- MgSb [Pbca]: r2SCAN+rVV10 B/G 2.12, longitudinal sound velocity 4.01 km/s, shear sound velocity 2.16 km/s, Debye-averaged speed of sound 2.41 km/s, Debye temperature 235 K, amorphous limit of the lattice thermal conductivity 0.50 W/(m·K)
- La3Zn3Al [C2/m]: r2SCAN (remark: metallic, and in good metals electrons carry most of the heat) B/G 3.03, longitudinal sound velocity 3.39 km/s, shear sound velocity 1.62 km/s, Debye-averaged speed of sound 1.83 km/s, Debye temperature 185 K, amorphous limit of the lattice thermal conductivity 0.43 W/(m·K)
- LaFe2Ga8 [Pbam, No. 55]: r2SCAN (remark: metallic, and in good metals electrons carry most of the heat) B/G 1.45, longitudinal sound velocity 4.80 km/s, shear sound velocity 2.88 km/s, Debye-averaged speed of sound 3.18 km/s, Debye temperature 371 K, amorphous limit of the lattice thermal conductivity 0.90 W/(m·K)
- MgPd4Pt [Cmmm, No. 65]: r2SCAN (remark: metallic, and in good metals electrons carry most of the heat) B/G 2.99, longitudinal sound velocity 4.56 km/s, shear sound velocity 2.20 km/s, Debye-averaged speed of sound 2.47 km/s, Debye temperature 298 K, amorphous limit of the lattice thermal conductivity 0.82 W/(m·K)
- Y4PtTeSe2 [P2/m, No. 10]: r2SCAN+rVV10 (remark: metallic, and in good metals electrons carry most of the heat) B/G 1.90, longitudinal sound velocity 4.18 km/s, shear sound velocity 2.32 km/s, Debye-averaged speed of sound 2.58 km/s, Debye temperature 262 K, amorphous limit of the lattice thermal conductivity 0.57 W/(m·K)
- Ba4CaMg [P4/mmm, No. 123]: r2SCAN (remark: metallic, and in good metals electrons carry most of the heat) B/G 1.63, longitudinal sound velocity 2.53 km/s, shear sound velocity 1.47 km/s, Debye-averaged speed of sound 1.63 km/s, Debye temperature 128 K, amorphous limit of the lattice thermal conductivity 0.21 W/(m·K)
- ScIr4Al3 [P4/mmm, No. 123]: r2SCAN (remark: metallic, and in good metals electrons carry most of the heat) B/G 2.10, longitudinal sound velocity 5.35 km/s, shear sound velocity 2.89 km/s, Debye-averaged speed of sound 3.22 km/s, Debye temperature 396 K, amorphous limit of the lattice thermal conductivity 1.1 W/(m·K)
- Sr2CaPd4Sb3 [P-4m2, No. 115]: r2SCAN (remark: metallic, and in good metals electrons carry most of the heat) B/G 3.68, longitudinal sound velocity 3.75 km/s, shear sound velocity 1.67 km/s, Debye-averaged speed of sound 1.89 km/s, Debye temperature 195 K, amorphous limit of the lattice thermal conductivity 0.48 W/(m·K)
- ScHf5N3 [C2/m, No. 12]: r2SCAN (remark: metallic, and in good metals electrons carry most of the heat) B/G 2.00, longitudinal sound velocity 5.19 km/s, shear sound velocity 2.84 km/s, Debye-averaged speed of sound 3.17 km/s, Debye temperature 380 K, amorphous limit of the lattice thermal conductivity 0.98 W/(m·K)
- Ba2AuP2 [C2/m]: r2SCAN+rVV10 B/G 1.82, longitudinal sound velocity 3.88 km/s, shear sound velocity 2.18 km/s, Debye-averaged speed of sound 2.43 km/s, Debye temperature 240 K, amorphous limit of the lattice thermal conductivity 0.51 W/(m·K)
- Hf3GeAs2 [Immm, No. 71]: r2SCAN (remark: metallic, and in good metals electrons carry most of the heat) B/G 1.78, longitudinal sound velocity 4.63 km/s, shear sound velocity 2.62 km/s, Debye-averaged speed of sound 2.91 km/s, Debye temperature 321 K, amorphous limit of the lattice thermal conductivity 0.75 W/(m·K)
- ThTe2I2 [C2/m]: r2SCAN+rVV10 B/G 1.70, longitudinal sound velocity 2.21 km/s, shear sound velocity 1.27 km/s, Debye-averaged speed of sound 1.41 km/s, Debye temperature 123 K, amorphous limit of the lattice thermal conductivity 0.23 W/(m·K)
- CrAu5 [Cmmm, No. 65]: r2SCAN (remark: metallic, and in good metals electrons carry most of the heat) B/G 4.81, longitudinal sound velocity 3.32 km/s, shear sound velocity 1.34 km/s, Debye-averaged speed of sound 1.52 km/s, Debye temperature 175 K, amorphous limit of the lattice thermal conductivity 0.50 W/(m·K)
- La2CoIn8 [P4/mmm, No. 123]: r2SCAN (remark: metallic, and in good metals electrons carry most of the heat) B/G 1.69, longitudinal sound velocity 3.72 km/s, shear sound velocity 2.14 km/s, Debye-averaged speed of sound 2.38 km/s, Debye temperature 242 K, amorphous limit of the lattice thermal conductivity 0.52 W/(m·K)
- MgPtZn [Imma, No. 74]: r2SCAN (remark: metallic, and in good metals electrons carry most of the heat) B/G 2.15, longitudinal sound velocity 4.60 km/s, shear sound velocity 2.47 km/s, Debye-averaged speed of sound 2.75 km/s, Debye temperature 325 K, amorphous limit of the lattice thermal conductivity 0.83 W/(m·K)
- UO2Br [Cmcm]: r2SCAN+rVV10 B/G 1.62, longitudinal sound velocity 3.66 km/s, shear sound velocity 2.13 km/s, Debye-averaged speed of sound 2.36 km/s, Debye temperature 256 K, amorphous limit of the lattice thermal conductivity 0.58 W/(m·K)
- Sr3Pd4In2 [C2/m, No. 12]: r2SCAN (remark: metallic, and in good metals electrons carry most of the heat) B/G 2.67, longitudinal sound velocity 3.59 km/s, shear sound velocity 1.79 km/s, Debye-averaged speed of sound 2.01 km/s, Debye temperature 205 K, amorphous limit of the lattice thermal conductivity 0.47 W/(m·K)
- Zr3Ga7 [C2/m, No. 12]: r2SCAN (remark: metallic, and in good metals electrons carry most of the heat) B/G 1.73, longitudinal sound velocity 5.12 km/s, shear sound velocity 2.93 km/s, Debye-averaged speed of sound 3.25 km/s, Debye temperature 373 K, amorphous limit of the lattice thermal conductivity 0.91 W/(m·K)
- Sc2V2O7 [P-1, No. 2]: r2SCAN+U B/G 2.80, longitudinal sound velocity 7.90 km/s, shear sound velocity 3.89 km/s, Debye-averaged speed of sound 4.37 km/s, Debye temperature 557 K, amorphous limit of the lattice thermal conductivity 1.6 W/(m·K)
- FeIrAl2 [Fm-3m]: r2SCAN (remark: metallic, and in good metals electrons carry most of the heat) B/G 1.72, longitudinal sound velocity 5.79 km/s, shear sound velocity 3.31 km/s, Debye-averaged speed of sound 3.68 km/s, Debye temperature 469 K, amorphous limit of the lattice thermal conductivity 1.3 W/(m·K)
- Lu2Ni12As7 [P-6, No. 174]: r2SCAN (remark: metallic, and in good metals electrons carry most of the heat) B/G 3.18, longitudinal sound velocity 4.98 km/s, shear sound velocity 2.34 km/s, Debye-averaged speed of sound 2.64 km/s, Debye temperature 331 K, amorphous limit of the lattice thermal conductivity 0.96 W/(m·K)
- YSc2HfP4 [P2/m, No. 10]: r2SCAN (remark: metallic, and in good metals electrons carry most of the heat) B/G 1.42, longitudinal sound velocity 6.43 km/s, shear sound velocity 3.88 km/s, Debye-averaged speed of sound 4.29 km/s, Debye temperature 475 K, amorphous limit of the lattice thermal conductivity 1.1 W/(m·K)
- Sr3Ag4Ge4 [Immm, No. 71]: r2SCAN (remark: metallic, and in good metals electrons carry most of the heat) B/G 2.09, longitudinal sound velocity 3.90 km/s, shear sound velocity 2.11 km/s, Debye-averaged speed of sound 2.35 km/s, Debye temperature 243 K, amorphous limit of the lattice thermal conductivity 0.55 W/(m·K)
- NbRu3Al2 [P4/mmm, No. 123]: r2SCAN (remark: metallic, and in good metals electrons carry most of the heat) B/G 1.92, longitudinal sound velocity 6.67 km/s, shear sound velocity 3.70 km/s, Debye-averaged speed of sound 4.12 km/s, Debye temperature 506 K, amorphous limit of the lattice thermal conductivity 1.3 W/(m·K)
- MnFe5(PO4)6 [P1, No. 1]: r2SCAN+U B/G 3.58, longitudinal sound velocity 7.67 km/s, shear sound velocity 3.46 km/s, Debye-averaged speed of sound 3.90 km/s, Debye temperature 510 K, amorphous limit of the lattice thermal conductivity 1.6 W/(m·K)
- SrFeGe3 [I4mm, No. 107]: r2SCAN (remark: metallic, and in good metals electrons carry most of the heat) B/G 1.84, longitudinal sound velocity 4.45 km/s, shear sound velocity 2.50 km/s, Debye-averaged speed of sound 2.78 km/s, Debye temperature 305 K, amorphous limit of the lattice thermal conductivity 0.72 W/(m·K)
- KFe(HPO3)2 [P63mc]: r2SCAN+U B/G 1.81, longitudinal sound velocity 5.86 km/s, shear sound velocity 3.31 km/s, Debye-averaged speed of sound 3.68 km/s, Debye temperature 471 K, amorphous limit of the lattice thermal conductivity 1.3 W/(m·K)
- Cd2SnAs4 [Pnma, No. 62]: r2SCAN+rVV10 B/G 2.38, longitudinal sound velocity 3.59 km/s, shear sound velocity 1.86 km/s, Debye-averaged speed of sound 2.08 km/s, Debye temperature 210 K, amorphous limit of the lattice thermal conductivity 0.47 W/(m·K)
- RhGeO4 [I41md]: r2SCAN B/G 2.09, longitudinal sound velocity 7.94 km/s, shear sound velocity 4.29 km/s, Debye-averaged speed of sound 4.79 km/s, Debye temperature 664 K, amorphous limit of the lattice thermal conductivity 2.0 W/(m·K)
- Ca2Mg12Pd7 [P-6, No. 174]: r2SCAN (remark: metallic, and in good metals electrons carry most of the heat) B/G 2.98, longitudinal sound velocity 4.54 km/s, shear sound velocity 2.19 km/s, Debye-averaged speed of sound 2.46 km/s, Debye temperature 271 K, amorphous limit of the lattice thermal conductivity 0.68 W/(m·K)
- Zr3PdPt2In2Ga [Amm2, No. 38]: r2SCAN (remark: metallic, and in good metals electrons carry most of the heat) B/G 2.23, longitudinal sound velocity 4.77 km/s, shear sound velocity 2.53 km/s, Debye-averaged speed of sound 2.83 km/s, Debye temperature 316 K, amorphous limit of the lattice thermal conductivity 0.77 W/(m·K)
- Mo8Fe [I4/mmm, No. 139]: r2SCAN (remark: metallic, and in good metals electrons carry most of the heat) B/G 2.18, longitudinal sound velocity 6.43 km/s, shear sound velocity 3.43 km/s, Debye-averaged speed of sound 3.83 km/s, Debye temperature 459 K, amorphous limit of the lattice thermal conductivity 1.2 W/(m·K)